The band of the antisymmetric N-C stretch of CH3 bonded to N (mixed with the skeletal bend at Hf bonded to three N and Si; rock of CH3 bonded to N; 3 modes per cell) at the reacting site after the step Si-H* + Hf(NMe2)4 → Si-Hf(NMe2)3* + HNMe2 on Si0.5Ge0.5(100)-(2×1), with one H on each dimer atom (1.2 nm² cell) was studied in rev-vdW-DF2 (remark: one random arrangement of the alloy; the product may have lower forms), where its mean harmonic wavenumber weighted by IR intensity equals 1155 cm-1.

Ge_2O≡Ge dangling bond near the Ge(001)/Al2O3 interface (0.9 Å into the Ge from interface 1, the upper (001) face of Ge against Al2O3, total charge 0, reaction: Ge• + H2 → Ge-H + H) was studied in HSE06 hybrid DFT (remark: one path at one site in one model; the released atom ends up bonded, not free; not checked against measurements), where its Ea (forward) equals 0.69 eV.